Within PBE, Sr3TcO6 [No. 14] is found to have a formation energy of -2.35 eV per atom.